DFT results

Crystal & Theory & Remark & Valence offset (film less substrate) [eV] & Conduction offset (film less substrate) [eV] \\
\hline
Fm-3m NaBr(100) on I4/mmm Ba3In2O6(001) & r²SCAN+rVV10 with HSE06 band edges & - & -0.228 & 2.99 \\
La$_{2}$O$_{2}$Te(101)/CaSO$_{4}$(001) interface, coincidence cell 2 & r²SCAN+rVV10 with HSE06 band edges & - & 4.41 & -1.19 \\
GeS$_{2}$(001)/AgScSe$_{2}$(10$\bar{1}$0) interface & r²SCAN+rVV10 with HSE06 band edges & - & -1.65 & 0.456 \\
SrH$_{2}$(001)/TiO$_{2}$(110) [P4$_{2}$/mnm] interface & r²SCAN+rVV10 with HSE06 band edges & - & 1.20 & 2.03 \\
As$_{2}$Te$_{3}$(100)/Ta$_{3}$N$_{5}$(001) interface, coincidence cell 2 & r²SCAN+rVV10 with HSE06 band edges & - & 0.110 & -1.46 \\
Er$_{2}$O$_{2}$Se(01$\bar{1}$1)/RbI(100) interface & r²SCAN+rVV10 with HSE06 band edges & 4f levels left out & 0.993 & -0.639 \\
tetragonal HfO$_{2}$(001)/BiGaO$_{3}$(100) interface & r²SCAN+rVV10 with HSE06 band edges & - & -0.720 & 2.64 \\
F-43m GaAs(110) on Pmc21 AlGaN2(100) [wurtzite (11-20)] & r²SCAN+rVV10 with HSE06 band edges & - & 1.95 & -1.13 \\
Ba$_{4}$Sb$_{2}$O(001)/TeO$_{2}$(100) interface & r²SCAN+rVV10 with HSE06 band edges & - & 2.89 & -0.279 \\
AlInN$_{2}$(010) [wurtzite (10-10)]/AgInO$_{2}$(11$\bar{2}$0) interface & r²SCAN+rVV10 with HSE06 band edges & - & 0.482 & 1.38 \\
P63/mmc AgAlO2(10-10) on I-42d CuInSe2(110) & r²SCAN+rVV10 with HSE06 band edges & - & -1.58 & 0.560 \\
ZnSe(110)/TlAsS$_{2}$(001) interface & r²SCAN+rVV10 with HSE06 band edges & - & -0.232 & -0.0460 \\
R-3m TlBiTe2(01-12) on R-3m KNdS2(10-14) & r²SCAN+rVV10 with HSE06 band edges & 4f levels left out & 0.462 & -2.41 \\
R-3m Bi2Se3(0001) on P-3m1 MgI2(0001) & r²SCAN+rVV10 with HSE06 band edges & - & 0.938 & -2.98 \\
InSe(0001) [P6$_{3}$/mmc]/PtS(101) interface & r²SCAN+rVV10 with HSE06 band edges & - & 0.146 & -0.299 \\
CdTe(110)/AgI(110) interface & r²SCAN+rVV10 with HSE06 band edges & - & 0.330 & -0.655 \\